Q: What does r2SCAN on r2SCAN+rVV10 geometries give for a surface N atom (bonded to 2 H, and to O of the adsorbate; donating an H bond to O; 2.0 Å above the adsorbate-free surface's top heavy atom) beside reacted O3 (split into HO2 (with H from the slab, on Hf) and H2NO (with NH2 from the slab, with no bond to the surface)) on aminated monoclinic HfO2(001), with 3.8 bridging NH2 and 3.8 bridging OH per nm² (coverage 0.95 per nm²) (remark: the surface is metastable, as it has a lower form; other products may be lower; less sure, as electrons probably drifted into a level that the hole pulls down)?
A: The Q_Bader of N (final state, incl. core-hole charge) is -0.56 e.

Q: What does HSE06//r2SCAN+rVV10 give for the reaction OH(surface) + HBr(g) → Br(surface) + H2O(g) on rearranged form of hydroxylated tetragonal SrTiO3(001), SrO-ended, with OH that bridge two Sr and lattice OH, after replacing 1.7 OH per nm² by Br (1.21 nm² cell) (remark: not checked against measurements)?
A: The coverage-averaged reaction energy, 0 → this coverage is -1.22 eV and the interval-averaged reaction energy (coverage from 0.8/nm² to the current coverage) is -1.16 eV.

Q: What does PBEsol ΔSCF on r2SCAN+rVV10 geometries give for a C atom (in a molecule with no bond to the surface; bonded to 3 H and C; one of 3 alike) of intact adsorbed dicobalt hexacarbonyl tert-butylacetylene on β-Si3N4(0001) slab terminated by 6.0 NH2 and 6.0 NH per square nanometer of surface (coverage 0.67 per nm²) (remark: not checked against measurements)?
A: The core-level C 1s binding-energy shift (relative to C bonded to 3 H and C in gaseous CCTBA) is -0.98 eV.

Task: estimate the r2SCAN-D4/SMD//B3LYP-D4 result for aqueous Si–O hydrolysis (cluster: Si(OSiH3)3-OH, model for: SiO2, reagent: H2O, assisting species: NH3) (3 further explicit waters, etchant at 1 mol/L, associative path) (remark: this method missed its lab check).
Answer: ΔG of the product complex vs. separated reactants (25 °C) 4.9 kJ/mol

Task: estimate the ωB97X-D3(BJ) result for gaseous V(NCO)4⁺ (singlet, cation of: tetrakis(isocyanato)vanadium).
Answer: net Hirshfeld charge on the V atom 0.73 e and Hirshfeld charge on each isocyanato ligand 0.07 e

Q: What does PW6B95-D3(BJ)//ωB97X-D3(BJ) give for the gas-phase ligand exchange Mo(N(CH3)2)4 + AlCl3 → Mo(N(CH3)2)3Cl + Al(N(CH3)2)Cl2 (remark: not checked against measurements)?
A: The enthalpy of reaction at 298 K is -17.7 kJ/mol.

Q: What does G0W0@ωB97X-D3(BJ)//ωB97X-D3(BJ) give for gaseous Te(OiPr)2 (name: diisopropoxotellurium) (remark: not checked against measurements)?
A: The binding energy of the occupied level numbered 14 from the HOMO, degenerate sets counted once is 22.5 eV, the binding energy of the occupied level numbered 15 from the HOMO, degenerate sets counted once is 24.6 eV and the binding energy of the occupied level numbered 16 from the HOMO, degenerate sets counted once is 30.5 eV.

Q: What does RPBE on r2SCAN geometries give for Al on Ru's site in RuSi (Pm-3m) (rich limits set by the pure elements or spontaneous vacancies, ignoring other compounds) (remark: not checked against measurements; may not be converged with the cell's size)?
A: The solution energy of Al under Ru-rich conditions, relative to bulk Al is 2.12 eV and the solution energy of Al under Si-rich conditions, relative to bulk Al is 1.65 eV.